{"compound": "amorphous GeS2", "system": "reaction S-S + HBr → S-Br + H-S of one molecule with one S-S bond, at one 2.06 Å bond picked as typical, with the attacked S bonded to 2 S, and the leaving S to 1 S and 1 Ge at an angle of 96° to the bond, with the molecule beside it, before it reacts", "method": "r²SCAN+rVV10", "remark": "a learned potential made the glass", "net charge on the attacked S by Bader partitioning [e]": 0.03, "Bader effective charge of the departing S atom [e]": -0.37, "Bader charge on the Br atom of the molecule [e]": -0.14, "Bader charge on the transferred H atom [e]": 0.16}